Calculated properties

NaZrAsO5 (space group C2/c) by HSE06 hybrid DFT → lowest optical phonon frequency at Γ (imaginary shown as negative) 54.04 cm⁻¹
PbNiRhCd (space group F-43m) by r2SCAN meta-GGA → lowest optical phonon frequency at Γ (imaginary shown as negative) 86.13 cm⁻¹
Y<sub>4</sub>AsP<sub>2</sub>Se (space group P2/m), under biaxial strain of -0.75% in the (001) plane by r2SCAN meta-GGA → lowest optical phonon frequency at Γ (imaginary shown as negative) 104.7 cm⁻¹
Si<sub>5</sub>C (space group P3m1), constrained to the Ge<sub>5</sub>C lattice by HSE06 hybrid DFT → lowest optical phonon frequency at Γ (imaginary shown as negative) 122.0 cm⁻¹
GeSi<sub>3</sub> (space group P-6m2), constrained to the SnSi<sub>3</sub> lattice by r2SCAN meta-GGA → lowest optical phonon frequency at Γ (imaginary shown as negative) 76.94 cm⁻¹
PtSb<sub>2</sub> (space group Fm-3m) by optB88-vdW → lowest optical phonon frequency at Γ (imaginary shown as negative) 104.0 cm⁻¹
TiO<sub>2</sub> (space group C2/m), constrained to the HfO<sub>2</sub> lattice by r2SCAN meta-GGA → lowest optical phonon frequency at Γ (imaginary shown as negative) -290.2 cm⁻¹
AsS<sub>2</sub> (space group C2/m) by DFT-LDA → lowest optical phonon frequency at Γ (imaginary shown as negative) -48.61 cm⁻¹
HgCdS<sub>2</sub> (space group C2), under biaxial strain of -1.2% in the (010) plane by r2SCAN meta-GGA → lowest optical phonon frequency at Γ (imaginary shown as negative) 32.65 cm⁻¹
AlCa<sub>3</sub>O (space group Pm-3m), uniaxially strained by +0.5% along [110] by DFT-LDA → lowest optical phonon frequency at Γ (imaginary shown as negative) 145.6 cm⁻¹
Zr<sub>4</sub>HfS<sub>10</sub> (space group C2/m) by rVV10 → lowest optical phonon frequency at Γ (imaginary shown as negative) 52.13 cm⁻¹
CaMgZn2Al (space group I-4m2) by DFT (PBEsol) → lowest optical phonon frequency at Γ (imaginary shown as negative) 104.0 cm⁻¹
IrLiK<sub>2</sub>Cl<sub>6</sub> (space group I4/m) by HSE12s → lowest optical phonon frequency at Γ (imaginary shown as negative) -80.38 cm⁻¹
AgAlTe2 (space group I-42d), +0.8% uniaxial strain along [110] by DFT (PBEsol) → lowest optical phonon frequency at Γ (imaginary shown as negative) 31.77 cm⁻¹
La3ZrO (space group Pm-3m) by SevenNet-l3i5 (machine-learned potential) → lowest optical phonon frequency at Γ (imaginary shown as negative) 45.87 cm⁻¹
YNiGe2 (space group R-3m) by PET-OMat-S (machine-learned potential) → lowest optical phonon frequency at Γ (imaginary shown as negative) 141.0 cm⁻¹